- Ba<sub>2</sub>TiPbO<sub>6</sub> [P4/mmm, tetragonal]: AM05 V/N 14.1 Å^3/atom